Calculated properties

compound & space group & system & method & calculated band gap Eg [eV] & lab value \\
\hline
BaSrTi2O6 & Fm-3m & on the r2SCAN structure & G0W0@PBE & 3.35 & Ba0.5Sr0.5TiO3 (alloy, Pm-3m): optical gap 3.96 eV (film) \\